Calculated properties

[r2SCAN+D3(BJ)-ATM] CaCu2SiSe4 (I-42m), keeping the CaCu2SiS4 lattice: calculated smallest direct gap = 1.724 eV
[HSE06] NbRuIrMo (Pmmm) (remark: doubtful: it includes the strain energy of another functional's geometry): formation energy = -0.3 eV/atom
[HSE06] Al4N3As (Pmm2): calculated band gap = 0.0 eV
[HSE06] ScCu2Sn3 (P6/mmm) (remark: without LO-TO splitting): highest zone-center phonon = 203 cm-1
[PBEsol+U] Fr2MnI2Cl4 (I4/mmm) (remark: doubtful: it includes the strain energy of another functional's geometry): energy of mixing from Fr2MnCl6 and Fr2MnI6 in the Fm-3m structure = -5.794 meV/atom
[MACE-MPA-0 (machine-learned potential)] Pd3Se2 (R32): volume = 19 Å³/atom
[r²SCAN] K2NbBiO6 (Fm-3m): electron effective mass = 0.25 m_e
[PBEsol] Pd2AlGa (P4/mmm) (remark: without LO-TO splitting): highest zone-center phonon = 255 cm-1
[r2SCAN-L] Cd2ZnSe2Te (P3m1): hole mass (harmonic mean over directions) = 0.235 m_e
[HSE06] AuAg2In (I4/mmm): density of states within about 0.2 eV of the Fermi level = 0.257 states/eV per atom, mean Fermi velocity = 13.61 10⁵ m/s, shear modulus (Hill average) = 22.41 GPa, Young's modulus (Hill average) = 62.30 GPa, elastic constant C11 = 109.3 GPa, elastic constant C12 = 97.04 GPa
[LDA] TiIrPt (P63/mmc): density of states within about 0.2 eV of the Fermi level = 0.603 states/eV per atom
[PBEsol] Sr2HgMoO6 (I4/m): lowest optical phonon at the zone centre (negative if imaginary) = -109.5 cm⁻¹, mean electronic relative permittivity = 6.234, long-wavelength refractive index (mean over directions) = 2.497
[PET-OMat-S+D3(BJ) (machine-learned potential)] BiSb3S2Te4 (R3m): lowest optical phonon at the zone centre (negative if imaginary) = 17.05 cm⁻¹
[HSE06] LiRh2Mg (Fm-3m) (remark: without LO-TO splitting): highest zone-center phonon = 411 cm-1
[r²SCAN] Hf4C2SbTe (P-6m2): formation energy = -0.9 eV/atom
[PBEsol] Fe6Al3V2Si (Cmmm): shear modulus (Hill average) = 140.5 GPa, Young's modulus (Hill average) = 351.0 GPa, highest zone-centre vibration of the computed cell = 416.7 cm⁻¹, energy of mixing from Fe2AlSi and Fe2AlV in the P4/mmm structure = -43.03 meV/atom, Poisson's ratio (Hill average) = 0.249, longitudinal speed of sound in a polycrystal = 7.849 km/s